First-principles data

Q: What does MACE-MPA-0+D3(BJ) (machine-learned potential) give for SeS5 (space group P1) (remark: doubtful: it relaxed to a cell whose proportions differ from the given one's by over 8%)?
A: The formation energy from the elements is -0.04 eV atom⁻¹.

Task: estimate the MACE-MPA-0 (machine-learned potential) result for MgZnO2 (space group Pmmn).
Answer: formation energy from the elements -2.14 eV atom⁻¹

Task: estimate the PBE result for IrPtCo2Ni4Si8 (space group Cm) (remark: doubtful: it includes the strain energy of another functional's geometry).
Answer: formation energy from the elements -0.54 eV atom⁻¹

Q: What does r2SCAN+rVV10 give for trigonal I1 P1 Zr1 (space group P3m1, No. 156)?
A: The formation energy from the elements is -1.11 eV atom⁻¹.

Q: What does MACE-MPA-0 (machine-learned potential) give for triclinic O2 Si1 (space group P1, No. 1)?
A: The formation energy from the elements is -2.94 eV atom⁻¹.
Experiment gives O2 Si1 (α-quartz) a formation enthalpy of -910.7 kJ/mol (298 K, assessed for consistency with phase equilibria).

Q: What does r2SCAN+SOC give for cubic Cl6 Tl2 W1 (space group Fm-3m, No. 225) (remark: doubtful: it includes the strain energy of another functional's geometry)?
A: The formation energy from the elements is -1.05 eV atom⁻¹.

Q: What does MACE-MPA-0 (machine-learned potential) give for SnTiSiO6 (space group P1)?
A: The formation energy from the elements is -2.53 eV atom⁻¹.

Task: estimate the revPBE result for monoclinic N3 Si1 Y1 Zn1 (space group Cc, No. 9).
Answer: formation energy from the elements -1.06 eV atom⁻¹

Q: What does PBE give for monoclinic Al2 N5 Sc3 (space group C2/m, No. 12) (remark: doubtful: it includes the strain energy of another functional's geometry)?
A: The formation energy from the elements is -1.76 eV atom⁻¹.

Task: estimate the r2SCAN result for cubic Al1 Ba1 O6 Pb1 Ta1 (space group F-43m, No. 216).
Answer: formation energy from the elements -2.86 eV atom⁻¹

Task: estimate the PBEsol result for orthorhombic Nb1 O5 Ta1 (space group Pmn21, No. 31).
Answer: formation energy from the elements -2.83 eV atom⁻¹

Q: What does rev-vdW-DF2 give for a sheet of Ge2BiSb3Te8 (space group Pm) (1 layer)?
A: The formation energy from the elements is -0.07 eV atom⁻¹.

Task: estimate the r2SCAN result for rhombohedral Li1 O3 Os1 (space group R-3c, No. 167) (remark: doubtful: it includes the strain energy of another functional's geometry).
Answer: formation energy from the elements -1.46 eV atom⁻¹

Task: estimate the PET-OMat-S+D3(BJ) (machine-learned potential) result for an isolated sheet of monoclinic S10 Sn4 V1 (space group C2/m, No. 12) (1L).
Answer: formation energy from the elements -0.50 eV atom⁻¹

Task: estimate the optB88-vdW result for orthorhombic Hf1 Ni1 Si2 (space group Pmn21, No. 31) (remark: doubtful: it includes the strain energy of another functional's geometry).
Answer: formation energy from the elements -0.46 eV atom⁻¹

Task: estimate the r2SCAN result for BaSrCd2As4O14 (space group P1) (remark: doubtful: it includes the strain energy of another functional's geometry).
Answer: formation energy from the elements -1.88 eV atom⁻¹

Q: What does PET-OMat-S (machine-learned potential) give for an isolated sheet of monoclinic Mo3 Se1 Te7 W1 (space group Pm, No. 6) (1L) (remark: doubtful: it includes the strain energy of another functional's geometry)?
A: The formation energy from the elements is -0.23 eV atom⁻¹.

Q: What does LDA give for monoclinic Mo1 Se1 Te3 W1 (space group Pm, No. 6) (remark: doubtful: it includes the strain energy of another functional's geometry)?
A: The formation energy from the elements is -0.23 eV atom⁻¹.

Q: What does PBE+D3(BJ) give for a sheet of GaSe (space group P-6m2) (1 layer)?
A: The formation energy from the elements is -0.50 eV atom⁻¹.

Q: What does PBE+D3(BJ) give for an isolated sheet of rhombohedral In1 Se1 (space group R3m, No. 160) (1L)?
A: The formation energy from the elements is -0.42 eV atom⁻¹.

Task: estimate the PBE+D3(BJ) result for an isolated sheet of orthorhombic Ta2NiSe5 (1L).
Answer: formation energy from the elements -0.61 eV atom⁻¹

Task: estimate the PBE+D3(BJ) result for Au3Bi3In2Sn (space group P3m1).
Answer: formation energy from the elements -0.09 eV atom⁻¹

Task: estimate the PBE result for Cs2S3 (space group Cmc21).
Answer: formation energy from the elements -0.84 eV atom⁻¹

Q: What does PBE give for spinel MgIn2S4 (remark: doubtful: it includes the strain energy of another functional's geometry)?
A: The formation energy from the elements is -0.83 eV atom⁻¹.